Computed values

Calculations on LaY$_{2}$TaO$_{7}$ (Cmcm) with MACE-MPA-0 (machine-learned potential) (remark: doubtful: the cell and its end members may not have kept one structure) yield a La$_{3}$TaO$_{7}$–Y$_{3}$TaO$_{7}$ mixing energy (Cmcm endmembers as reference) of -26.59 meV atom⁻¹.